## germanium-doped P6₃mc InN with 1.39% substitution on the indium sublattice (4.5×10²⁰ dopant atoms/cm³), periodic array of neutral dopants, at the undoped r2SCAN lattice, no spin-orbit coupling
LAK on r²SCAN geometries results
remark: not checked against measurements
Fermi level relative to the conduction band minimum: 1.180 eV

## ZnO (P63mc) at a doping level of 2.6×10²¹ cm⁻³ (6.25% substitution of Zn by As), periodic array of neutral dopants, at the undoped r2SCAN lattice, site symmetry m, no spin-orbit coupling
r²SCAN results
remark: not checked against measurements
εF − εc for rigid undoped-host bands at matched electron concentration: 1.769 eV
Fermi-level DOS of the undoped crystal in the rigid-band approximation (RBA) at the same electron density n: 3.3e+21 per eV per cm³

## Br-doped γ-InSe (space group R3m), 2% Br on the Se sublattice, 3.4×10²⁰ cm⁻³, bulk layered crystal, periodic array of neutral dopants, site beside 3 In (in its layer's upper half, along z), at the undoped r2SCAN+rVV10 lattice, site symmetry 3m, no spin-orbit coupling
LAK on r²SCAN+rVV10 geometries results
remark: not checked against measurements; another form is close in energy, and other methods may prefer it; the sampled k-points may miss some valleys
EF − E_CBM of the pure host at equal electron concentration with a homogeneous compensating background charge: 0.607 eV

## GaN (P63mc) at a doping level of 2.7×10²¹ cm⁻³ (6.25% substitution of Ga by Hf), periodic array of neutral dopants, at the undoped r2SCAN lattice, no spin-orbit coupling
LAK on r²SCAN geometries results
remark: not checked against measurements
εF − εc for rigid undoped-host bands at matched electron concentration: 1.853 eV
Fermi-level DOS of the undoped crystal in the rigid-band approximation (RBA) at the same electron density n: 3.6e+21 per eV per cm³